BaZr$_{0.25}$Ge$_{0.75}$O$_{3}$/YSc$_{0.25}$Lu$_{0.75}$O$_{3}$ interface on a (001) KNbO$_{3}$ substrate by a dielectric-dependent hybrid+SOC (remark: this method failed a lab check: barrier for electrons) => CBO (YSc$_{0.25}$Lu$_{0.75}$O$_{3}$ − BaZr$_{0.25}$Ge$_{0.75}$O$_{3}$) 3.654 eV